## Rh$_4$AlSi$_3$ (10$\bar{1}$1) surface (R3)
the study of adsorption in HSE06+D4 (starting from r2SCAN's structures) results
remark: on one of two sides that nearly tie
adsorption energy of sulfur from HSE06 with the D4 dispersion correction: -1.34 eV
E$_{ads}$(H) − E$_{ads}$(S) (HSE06+D4): 1.14 eV

## Ca$_4$Ag$_3$In (11$\bar{2}$0) surface (R$\bar{3}$m)
the study of adsorption in HSE06+D4 (starting from r2SCAN's structures) results
adsorption energy of sulfur from HSE06 with the D4 dispersion correction: -2.31 eV

## CaCd$_2$Te$_3$ (010) surface (Cc)
the study of adsorption in HSE06+D4 (starting from r2SCAN+rVV10's structures) results
adsorption energy of sulfur from HSE06 with the D4 dispersion correction: 0.00 eV

## CaHg$_2$Te$_3$ (010) surface (Cc)
the study of adsorption in HSE06+D4 (starting from r2SCAN+rVV10's structures) results
adsorption energy of sulfur from HSE06 with the D4 dispersion correction: -0.11 eV

## Mg$_4$ZrN$_4$ (10$\bar{1}$) surface (P$\bar{1}$)
the study of adsorption in HSE06+D4 (starting from r2SCAN's structures) results
adsorption energy of sulfur from HSE06 with the D4 dispersion correction: -1.44 eV